First-principles data

titanium vanadium oxide (Ti3V2O9) (C2/c, no. 15) by r2SCAN+U → pressure derivative of the band gap -3.9 meV/GPa, calculated derivative of the band gap with respect to ln V 0.85 eV, calculated volume deformation potential of the minimum direct band gap 0.85 eV, d ln μ/d ln V of the magnetic moment μ 0.29, bulk modulus B 219 GPa
RbLi6SbO6 (R-3m) by r2SCAN → pressure derivative of the band gap 73.6 meV/GPa, calculated derivative of the band gap with respect to ln V -7.18 eV, calculated volume deformation potential of the minimum direct band gap -7.18 eV, bulk modulus B 97.7 GPa